Calculated properties

Ta5Ni (Cmmm) by PET-OMat-S (machine-learned potential) -> volume per atom 17 Å³ per atom